intermetallic Mg3Y4Co2 (space group P2/m) / PBEsol / ΔE_f -0.16 eV atom⁻¹